First-principles data

Mo4GaPbC2 (P-6m2) was studied in AM05, where its density of states within about 0.2 eV of the Fermi level equals 0.621 states/eV per atom.